SCAN predicts that the Re-Ga compound ReGa$_2$ (space group P6$_3$/mmc, no. 194) has a theoretical band gap of 0.0 eV.
SevenNet-l3i5 (machine-learned potential) gives the Fe-Mo compound Fe$_5$Mo$_3$ (space group Im-3m, no. 229) (+2.4% isotropic strain within the (111) plane) a volume of 13 Å³/atom.